DFT results

With rev-vdW-DF2, we obtain for HfPtS4 (P2/m) (+1.6% uniaxial strain along [001], other dimensions held) (remark: doubtful) a harmonic mean of the directional hole effective masses of 0.656 mₑ.
Calculations on Fe7Ge4 (P-6m2) (under biaxial strain of -0.5% in the (11-20) plane) with PBE yield a lattice parameter a of 4.053 Å, a cell parameter along the c axis of 9.895 Å, a ρ of 8.003 g/cm3, a mean distance to the closest neighbouring atom of 2.383 Å, a d_min(Ge–first shell) of 2.338 Å and a d_max from Ge to its first coordination shell of 2.686 Å.